Calculated properties

[r2SCAN meta-GGA] LaRuCuGa2 (space group P4/nmm): ⟨q_Bader⟩(La) = 1.52 e, ⟨q_Bader⟩(Ru) = -0.81 e, ⟨q_Bader⟩(Cu) = -0.57 e, ⟨q_Bader⟩(Ga) = -0.07 e
[r²SCAN+rVV10] GaSeF (space group Pnnm): ⟨q_Bader⟩(Ga) = 1.36 e, ⟨q_Bader⟩(Se) = -0.60 e, ⟨q_Bader⟩(F) = -0.76 e
[r2SCAN meta-GGA] MnPdCu2 (space group Pmmn): ⟨q_Bader⟩(Mn) = 0.82 e, ⟨q_Bader⟩(Pd) = -0.66 e, ⟨q_Bader⟩(Cu) = -0.08 e
[r2SCAN meta-GGA] Mg3Ni8In (space group R3m): ⟨q_Bader⟩(Mg) = 1.60 e, ⟨q_Bader⟩(Ni) = -0.64 e, ⟨q_Bader⟩(In) = 0.32 e